Calculated properties

DFT-PBEsol gives a film, in (001) orientation, of CaRhSn$_{2}$ (roughly 15 Å in thickness, outermost Sn sites occupied by In) a mean distance to the nearest neighbour of 2.761 Å, a height between the outermost atoms of 14.19 Å and a distance from a replaced site to the nearest atom of the rest of the film of 2.690 Å.
DFT (r2SCAN) predicts that Au2PdCu3 in P4/mmm has a computed band gap of 0.00 eV.